DFT results

am-InGaZnO4, O atom (of a hydroxyl; neighbours Ga at 1.96 Å (which has 5 O), Zn at 2.07 Å (5 O), In at 2.55 Å (5 O); H at 1.000 Å; 1.0 Å from the defect) at interstitial H (charge -1; as a hydroxyl; nearest metals Ga at 2.6 Å, Zn at 2.6 Å, Zn at 2.8 Å, In at 2.9 Å and In at 3.1 Å)
functional: LAK on r2SCAN geometries
remark: such values missed their lab check; a learned potential made the glass; metals trap two of the electrons, and in HSE06 such forms are almost never as stable as charge +1
quadrupole coupling C_Q of ¹⁷O: -4.41 MHz
field-gradient asymmetry η: 0.67

amorphous In-Ga-Zn oxide (In:Ga:Zn = 2:3:1), O atom (bonded to 1 In and 2 Ga at 1.81 to 2.12 Å), defect-free, quenched sample 1
functional: HSE06 on r2SCAN geometries
remark: such values missed their lab check; a learned potential made the glass
quadrupole coupling C_Q of ¹⁷O: 5.23 MHz

In-Ga-Zn oxide (amorphous, 2:1:1 metal atomic ratio), O atom (bonded to 2 In and 1 Ga; 2.94 Å from the defect) at an O vacancy (charge +2; the missing O was bonded to 1 In and 2 Ga; nearest metals Ga at 2.3 Å, In at 2.5 Å, Ga at 2.6 Å, In at 3.1 Å and In at 3.6 Å)
functional: HSE06 on r2SCAN geometries
remark: such values missed their lab check; a learned potential made the glass
quadrupole coupling C_Q of ¹⁷O: 3.62 MHz

In-Ga-Zn oxide (amorphous, 4:2:3 metal atomic ratio), O atom (bonded to 3 In and 1 Ga; 3.94 Å from the defect) (the lower in coupling of 2 such) at an O vacancy holding two H (charge +2; as one H on metal and a hydroxyl; the missing O was bonded to 4 In; nearest metals In at 2.1 Å, In at 2.3 Å, In at 2.6 Å, In at 2.6 Å and In at 3.3 Å)
functional: HSE06 on r2SCAN geometries
remark: such values missed their lab check; a learned potential made the glass
quadrupole coupling C_Q of ¹⁷O: -1.91 MHz

In-Ga-Zn oxide (amorphous, 3:2:1 metal atomic ratio), O atom (bonded to 1 In, 2 Ga and 1 Zn; 3.50 Å from the defect) at interstitial H (charge -1; as a hydroxyl; nearest metals Ga at 2.4 Å, In at 2.8 Å, In at 2.9 Å, In at 3.1 Å and Ga at 3.1 Å)
functional: HSE06 on r2SCAN geometries
remark: such values missed their lab check; a learned potential made the glass; metals trap two of the electrons, and in HSE06 such forms are almost never as stable as charge +1; includes a lasting rearrangement of the glass
quadrupole coupling C_Q of ¹⁷O: -2.51 MHz

amorphous In-Ga-Zn oxide (In:Ga:Zn = 5:1:3), O atom (bonded to 4 In at 2.08 to 2.31 Å) (the higher in coupling of 2 such), defect-free, quenched sample 3
functional: HSE06 on r2SCAN geometries
remark: such values missed their lab check; a learned potential made the glass
quadrupole coupling C_Q of ¹⁷O: 3.20 MHz

amorphous InZnO_x (In/Zn = 2/1), O atom (of a hydroxyl; neighbours In at 2.18 Å (which has 5 O), In at 2.30 Å (6 O), In at 2.63 Å (6 O); H at 0.978 Å; 0.98 Å from the defect) at interstitial H (charge +1; as a hydroxyl; nearest metals Zn at 2.7 Å, In at 2.7 Å, In at 2.9 Å, Zn at 3.0 Å and In at 3.2 Å)
functional: r2SCAN
remark: such values missed their lab check; a learned potential made the glass
quadrupole coupling C_Q of ¹⁷O: -5.54 MHz
field-gradient asymmetry η: 0.08

In-Ga-Zn oxide (amorphous, 1:3:6 metal atomic ratio), O atom (bonded to 1 Ga and 3 Zn; 3.29 Å from the defect) at an O vacancy holding one H (charge +1; as H on metal; the missing O was bonded to 1 Ga and 3 Zn; nearest metals Zn at 1.7 Å, Zn at 1.9 Å, Zn at 2.2 Å, Ga at 2.9 Å and Zn at 2.9 Å)
functional: r2SCAN
remark: such values missed their lab check; a learned potential made the glass
quadrupole coupling C_Q of ¹⁷O: -4.19 MHz
field-gradient asymmetry η: 0.61

In-Ga-Zn oxide (amorphous, 1:1:4 metal atomic ratio), O atom (bonded to 1 Ga and 3 Zn; 3.85 Å from the defect) at interstitial H (charge +1; as a hydroxyl; nearest metals Zn at 2.5 Å, Zn at 2.5 Å, Zn at 2.6 Å, Zn at 2.7 Å and Ga at 3.2 Å)
functional: HSE06 on r2SCAN geometries
remark: such values missed their lab check; a learned potential made the glass
quadrupole coupling C_Q of ¹⁷O: 2.53 MHz

amorphous InZnO_x (In/Zn = 5/1), O atom (bonded to 3 In and 1 Zn; 3.09 Å from the defect) at an O vacancy holding two H (charge +2; as one H on metal and a hydroxyl; the missing O was bonded to 4 In and 1 Zn; nearest metals Zn at 2.0 Å, In at 2.3 Å, In at 2.6 Å, In at 2.7 Å and In at 2.8 Å)
functional: HSE06 on r2SCAN geometries
remark: such values missed their lab check; a learned potential made the glass
quadrupole coupling C_Q of ¹⁷O: 2.92 MHz

amorphous InGaO_x (In/Ga = 1/1), O atom (bonded to 2 Ga; 3.60 Å from the defect) at an O vacancy holding one H (charge +1; as H on metal; the missing O was bonded to 3 In; nearest metals In at 2.0 Å, In at 2.1 Å, In at 2.5 Å, Ga at 3.2 Å and In at 3.5 Å)
functional: r2SCAN
remark: such values missed their lab check; a learned potential made the glass
quadrupole coupling C_Q of ¹⁷O: -5.32 MHz
field-gradient asymmetry η: 0.85

am-In2O3, O atom (bonded to 4 In at 2.15 to 2.35 Å) (the higher in coupling of 2 such), undefected host, quenched structure no. 1
functional: HSE06 on r2SCAN geometries
remark: such values missed their lab check; a learned potential made the glass
quadrupole coupling C_Q of ¹⁷O: 3.85 MHz